Computed values

formula & space group & case & functional & result \\
\hline
Co13Fe3 & Amm2 & - & MACE-MPA-0 (machine-learned potential) & lowest optical phonon frequency at Γ (imaginary shown as negative) 94.80 cm^-1 \\
TiCo$_{4}$Ir intermetallic & F-43m & - & MACE-MPA-0 (machine-learned potential) & lowest optical phonon frequency at Γ (imaginary shown as negative) 81.62 cm^-1 \\
KRb2Pb2Cl8 & P-1 & - & PET-MAD-S 1.6 (machine-learned potential) & lowest optical phonon frequency at Γ (imaginary shown as negative) 30.11 cm^-1 \\
Mo$_{2}$Zr$_{2}$S$_{5}$Te$_{3}$ & P3m1 & - & rVV10 & lowest optical phonon frequency at Γ (imaginary shown as negative) 12.77 cm^-1 \\
C$_{2}$H$_{6}$O$_{6}$ & P2$_{1}$/c & at 6 GPa & HSE06+D3 & lowest optical phonon frequency at Γ (imaginary shown as negative) 68.41 cm^-1 \\
TiTaMo$_{5}$ intermetallic & Fmm2 & - & MACE-MPA-0 (machine-learned potential) & lowest optical phonon frequency at Γ (imaginary shown as negative) 50.63 cm^-1 \\
iron platinum selenide FePtSe$_{4}$ & P2$_{1}$/c & - & PET-OMat-S (machine-learned potential) & lowest optical phonon frequency at Γ (imaginary shown as negative) 84.76 cm^-1 \\
magnesium scandium tin oxide MgSc$_{2}$SnO$_{6}$ & R3 & - & DFT-PBEsol & lowest optical phonon frequency at Γ (imaginary shown as negative) 187.3 cm^-1; relative permittivity ε$_{r}$ (electronic contribution, averaged over directions) 4.348; mean long-wavelength refractive index 2.085; Δn (n$_{e}$ − n$_{o}$) -0.059 \\
SrBiFeNbO$_{6}$ & R3 & - & PET-OMat-S (machine-learned potential) & lowest optical phonon frequency at Γ (imaginary shown as negative) 93.18 cm^-1 \\
CoCuAl4 & C2/m & - & MACE-MPA-0 (machine-learned potential) & lowest optical phonon frequency at Γ (imaginary shown as negative) 98.59 cm^-1 \\
Zr3Sn3Ta2N2 & Fmmm & - & PET-OMAD-S (machine-learned potential) & lowest optical phonon frequency at Γ (imaginary shown as negative) -66.28 cm^-1 \\
Ge$_{6}$H$_{16}$O$_{4}$P$_{2}$ & P-1 & - & SevenNet-l3i5+D3(BJ) (machine-learned potential) & lowest optical phonon frequency at Γ (imaginary shown as negative) 43.88 cm^-1 \\